Calculated properties

Formula & Space group & System & Method & d(Hf–N) of the most stretched bond at tensile strain ε = 12.5% [Å] & d(Hf–N) of the most stretched bond at tensile strain ε = 15% [Å] & d(Hf–N) of the most stretched bond at tensile strain ε = 17.5% [Å] \\
\hline
cubic hafnium nitride (HfN) & Fm$\bar{3}$m, no. 225 & tensile axis ∥ [111], all other σ$_{ij}$ = 0 & r²SCAN & 2.316 & 2.332 & 2.349 \\